{"formula": "SrCaIrO6", "sg": "P-31c, No. 163", "xc": "r²SCAN", "DOS(E_F) [per eV per atom]": 0.52}
{"formula": "Y3Pt4Ga2", "sg": "C2/m, No. 12", "xc": "r²SCAN", "D(E_F) with spin-orbit interaction [per eV per atom]": 0.49}
{"formula": "CaMg5In2", "sg": "Immm, No. 71", "xc": "r²SCAN", "hyperbolic spectral bandwidth Δ(ħω) [eV]": 0.00, "⟨ε_2^inter⟩ (800–2500 nm)": 41}
{"formula": "FeCoPt6", "sg": "P4/mmm, No. 123", "xc": "r²SCAN", "atomic volume [Å3/atom]": 15}